Calculated properties

With r²SCAN+rVV10, we obtain for HNMe2 adsorbed on bare rutile SnO2(110) (coverage 0.78 per nm², intact) a surface distortion energy of 0.33 eV, a deformation energy of the adsorbate of 0.08 eV, an interaction energy (E_int) of the distorted fragments, adsorbate and surface of -2.80 eV and a dispersion component of the adsorption energy from the nonlocal correlation functional of -0.36 eV. Calculations on interstitial hydrogen in amorphous indium gallium oxide (In:Ga = 3:1) (180-atom sample no. 4) with HISS + transition-state theory with r²SCAN prefactors (remark: a learned potential made the glass; the activation energy is too high, to judge by measurements; the highest saddle's energy is only estimated) yield an E_a of defect diffusion in charge state +1, 100–400 °C of 1.00 eV and a log10 of the frequency factor D_0 for diffusion in cm²/s, charge +1, 100–400 °C of -2.1. With binary-encounter-Bethe (BEB) theory on Hartree-Fock orbitals with an ωB97M-V threshold, we obtain for gaseous Hf(NMe2)4 (name: tetrakis(dimethylamido)hafnium (TDMAH)) (remark: not checked against measurements; Hartree-Fock's electronic state may differ from DFT's) a Maxwellian EII rate coefficient at kT_e = 2 eV of 1.5e-15 m³/s, a Maxwellian EII rate coefficient at kT_e = 3 eV of 9.2e-15 m³/s, a Maxwellian EII rate coefficient at kT_e = 5 eV of 5.1e-14 m³/s and a Maxwellian EII rate coefficient at kT_e = 10 eV of 2.5e-13 m³/s. With ωB97X-D3(BJ), we obtain for gaseous SiF(OH)⁻ (doublet, anion of: fluoro(hydroxo)silicon) (remark: more diffuse functions might bind the anion more; the ion is at best metastable) a r(Si-F) of 1.703 angstrom, a r(Si-O) of 1.730 angstrom and a θ(F–Si–O) of 97 °. With RPBE//rev-vdW-DF2, we obtain for the splitting of adsorbed Ta(NH)F4 into adsorbed Ta(NH)F3 and one fluorine adatom on the nitrogen-terminated (10-11) plane of epsilon-phase TaN (remark: the barrier may be too low, as DFT didn't follow the whole path) a transition-state energy relative to the adsorbed reactant of 0.45 eV. With r²SCAN+rVV10, we obtain for S-site As in free-standing GaS single layer (remark: a lower bound, as the guest's own compounds aren't counted; not checked against measurements) a ΔH_f(q = 0), Ga-rich, As referenced to its elemental solid of 0.72 eV and a ΔH_f(q = 0), S-rich, As referenced to its elemental solid of 2.19 eV. Calculations on dissociative electron capture by gaseous IrOBr4 to give IrOBr3 + Br⁻ with r²SCAN-D4//ωB97X-D3(BJ) (remark: not checked against measurements) yield a 0 K thermochemical limit for the reaction of -2.07 eV. Calculations on the gas-phase dissociation NiCl2(NHMe2)⁺ (in loosely held pieces) → NiCl2 + HNMe2⁺ with ωB97M-V//ωB97X-D3(BJ) (remark: not checked against measurements; a ground state's spin is unsure) yield a 0 K dissociation energy of 0.26 eV.